Calculated properties

1. bilayer of GaSe-type Ga2SSe (Se-Ga-Ga-S from the bottom) on GaSe in AbbA AccA stacking, atomic planes listed from the bottom, A/B/C for anions, layers strained to share one in-plane unit cell: r2SCAN+rVV10 (remark: not checked against measurements) energy relative to AbbA BaaB stacking 64.13 meV per unit cell, interlayer spacing between the facing atomic planes 3.946 Å, electrostatic potential step (vacuum above minus below) -220.9 mV